DFT results

rev-vdW-DF2 run on CH(ads) on Mo(110) finished: shortest bond from adsorbate C to surface Mo = 2.07 Å, C-H bond length within the adsorbate = 1.10 Å
RPBE run on CO adsorbed on bare β-Mo2N(001), coverage 0.69 per nm², intact (remark: the surface is metastable, as it has a lower form) finished: shortest bond from adsorbate C to surface Mo = 2.19 Å